{"compound": "Fe2NbZrAs2", "space_group": "Pmn21, no. 31", "method": "hybrid DFT (HSE06)", "theoretical energy band gap [eV]": 0.00}
{"compound": "TiSn3S6Te2", "space_group": "P3m1", "method": "r2SCAN+D3(BJ)", "average DOS within approximately ±0.4 eV of the Fermi level [states/eV per atom]": 0.256}
{"compound": "aluminum titanate", "space_group": "Cmc21, no. 36", "system": "Zn replacing Al (Zn_Al) (site 1 of 2), site fraction 1/12", "method": "AM05", "theoretical largest energy gap near the Fermi level [eV]": 2.883, "theoretical HOMO-LUMO gap [eV]": 0.133}
{"compound": "CaFAt", "space_group": "P4/nmm, no. 129", "system": "2D form, number of layers: 2", "method": "HSE06+D3", "ionisation energy [eV]": 6.31}
{"compound": "TaIrCo6", "space_group": "P4/mmm", "system": "neutral Ir-on-Ta antisite, 32-atom cell, from the pure elements", "method": "r2SCAN+rVV10", "remark": "doubtful: it includes the strain energy of another functional's geometry", "E_f [eV]": 0.53}
{"compound": "LaC8", "space_group": "P6/mmm, no. 191", "method": "r2SCAN+D3(BJ)", "heat of formation [eV/atom]": -0.15}
{"compound": "Zr2AgS4", "space_group": "Fd-3m", "method": "GFN1-xTB (tight binding)", "average DOS within approximately ±0.4 eV of the Fermi level [states/eV per atom]": 1.818}
{"compound": "PtCo4Fe", "space_group": "P6/mmm, no. 191", "method": "DFT (r2SCAN)", "C13 [GPa]": 126.5, "C33 [GPa]": 378.2, "C44 [GPa]": 4.75, "maximum atom-resolved spin moment [μ_B]": 3.069, "ν (Hill average)": 0.406, "polycrystalline longitudinal sound velocity [km/s]": 4.744}
{"compound": "CuScSSe", "space_group": "C2/m, no. 12", "system": "(100) facet, 6.2 Å thick film", "method": "hybrid DFT (HSE06)", "surface energy σ [J/m²]": 0.30}
{"compound": "MnNiSe2O8", "space_group": "P-3m1", "system": "neutral Se vacancy, 36-atom cell", "method": "DFT (r2SCAN)", "remark": "not the ground state; doubtful", "theoretical largest energy gap near the Fermi level [eV]": 0.921, "theoretical HOMO-LUMO gap [eV]": 0.921}
{"compound": "Sn2Ti3Zr3Si", "space_group": "P-62m, no. 189", "method": "r2SCAN+D3(BJ)-ATM", "average DOS within approximately ±0.4 eV of the Fermi level [states/eV per atom]": 0.556}
{"compound": "magnesium orthovanadate", "space_group": "Cmce, no. 64", "system": "Cu replacing vanadium (Cu_V), site fraction 1/4", "method": "CAM-B3LYP", "theoretical largest energy gap near the Fermi level [eV]": 5.509, "theoretical HOMO-LUMO gap [eV]": 5.509, "total magnetization of the cell [μ_B]": 4, "maximum atom-resolved spin moment [μ_B]": 0.966, "observed": "undoped Mg3V2O8 (Cmce): optical gap 3.85 eV (fundamental absorption boundary, optical absorption)"}
{"compound": "SrMgZnGa2", "space_group": "I-4m2", "system": "(100) surface, 4.4 Å film", "method": "HSE12s", "remark": "doubtful: it includes the strain energy of another functional's geometry", "surface energy σ [J/m²]": 0.82}
{"compound": "TaV4Mo5", "space_group": "P4/mmm", "system": "(101) surface, 9.0 Å film", "method": "TASK", "workfunction [eV]": 3.43}
{"compound": "Zn4SSeTe2", "space_group": "R3m", "system": "Sb substituting for Zn (next to 3 S and 1 Te), 1 in 16", "method": "BLYP", "remark": "doubtful: it includes the strain energy of another functional's geometry", "substitution energy [eV]": 2.27}
{"compound": "Ba6PN2", "space_group": "C2/m, no. 12", "system": "(010) facet, 6.2 Å thick film", "method": "DFT (r2SCAN)", "theoretical energy band gap [eV]": 0.00}
{"compound": "Ga7InP5As3", "space_group": "Pm, no. 6", "system": "Sn replacing Ga (Sn_Ga) (site 2 of 7), site fraction 1/28", "method": "hybrid DFT (HSE06)", "theoretical largest energy gap near the Fermi level [eV]": 1.538, "theoretical HOMO-LUMO gap [eV]": 0.000}
{"compound": "AlB2-type yttrium diboride", "system": "Ti replacing Y (Ti_Y), site fraction 1/8", "method": "DFT (r2SCAN)", "substitution energy [eV]": -0.38}
{"compound": "InGa5Te4S2", "space_group": "Cm", "system": "sheet, 1 layer", "method": "HSE06+D3(BJ)", "theoretical energy band gap [eV]": 2.29}
{"compound": "Y2Al3Si2", "space_group": "C2/m", "system": "(001) surface, 6.4 Å film", "method": "hybrid DFT (HSE06)", "remark": "doubtful: it includes the strain energy of another functional's geometry", "surface energy σ [J/m²]": 1.25}
{"compound": "Co7Zr4Ge6", "space_group": "Im-3m, no. 229", "method": "MS2", "average DOS within approximately ±0.4 eV of the Fermi level [states/eV per atom]": 0.578}
{"compound": "CdZnTe2", "space_group": "Pmc21", "system": "(010) surface, 7.7 Å film", "method": "PET-MAD-S 1.6+D3(BJ) (machine-learned potential)", "surface energy σ [J/m²]": 0.39}
{"compound": "MgV2HfO6", "space_group": "R3", "system": "Ta substituting for Hf, 1 in 4", "method": "DFT (r2SCAN)", "total magnetization of the cell [μ_B]": 17, "maximum atom-resolved spin moment [μ_B]": 1.789}
{"compound": "AgMgF4", "space_group": "P21/c, no. 14", "system": "(001) facet, 13.5 Å thick film", "method": "DFT (PBEsol)", "workfunction [eV]": 7.01}
{"compound": "RhKRb2Cl6", "space_group": "P-3m1, no. 164", "method": "DSH", "theoretical largest energy gap near the Fermi level [eV]": 6.683, "theoretical HOMO-LUMO gap [eV]": 6.683}
{"compound": "FePSe", "space_group": "P21/c, no. 14", "method": "DFT (r2SCAN)", "heat of formation [eV/atom]": -0.27}
{"compound": "Al3In2P5", "space_group": "C2, no. 5", "system": "Ge replacing In (Ge_In), site fraction 1/6", "method": "hybrid DFT (HSE06)", "theoretical largest energy gap near the Fermi level [eV]": 1.783, "theoretical HOMO-LUMO gap [eV]": 0.356, "total magnetization of the cell [μ_B]": 1, "maximum atom-resolved spin moment [μ_B]": 0.143}
{"compound": "Al3CuNb2", "space_group": "P63/mmc, no. 194", "system": "(10-10) facet, 13.3 Å thick film", "method": "mBEEF", "workfunction [eV]": 4.27}
{"compound": "Zn3CdS3Te", "space_group": "Cm, no. 8", "system": "neutral native Te interstitial (Te_i), supercell size: 32 atoms, reference: pure elements", "method": "hybrid DFT (HSE06)", "remark": "doubtful: it includes the strain energy of another functional's geometry", "E_f [eV]": 2.33}
{"compound": "CaMgYZn", "space_group": "P4mm", "system": "(110) surface, 5.0 Å film", "method": "DFT (LDA)", "theoretical energy band gap [eV]": 0.00}
{"compound": "YScNi2Zn", "space_group": "Imm2", "method": "DFT (PBEsol)", "wavenumber of the lowest-lying optical phonon at the Brillouin zone centre (negative if imaginary) [1/cm]": 125.1}
{"compound": "SnPt3La", "space_group": "P2, no. 3", "system": "Ga replacing Sn (Ga_Sn), site fraction 1/6", "method": "PET-OMAD-S (machine-learned potential)", "substitution energy [eV]": -0.17}